Computed values

transition-state theory on HSE06-D3(BJ)//r2SCAN+rVV10 predicts that the reaction O-H* + HfCp(NMe2)3 → O-Hf(C5H5)(NMe2)2* + HNMe2 (HfCp(NMe2)3 = (cyclopentadienyl)tris(dimethylamido)hafnium) at a full inhibitor layer of 1,3-dimethylimidazol-2-ylidene (bound by IMe + H* → C5H9N2*; 0.8 per nm²) on amorphous HfO2 with 6.7 OH per nm² (1.19 nm² cell, gas at 10 Pa) (remark: not checked against measurements; from a constrained structure, not a true saddle; one patch of a glass that a learned potential made; the rate leaves out the wait in a deeper state, so may be far too fast; the top may be a constrained point on the way into the layer; with estimated vibrations) has a log10 of the net rate per site in s⁻¹, ignoring competing reactions (150 °C) of 4.1, a log10 of the net rate per site in s⁻¹, ignoring competing reactions (250 °C) of 2.8 and a log10 of the net rate per site in s⁻¹, ignoring competing reactions (350 °C) of 1.4.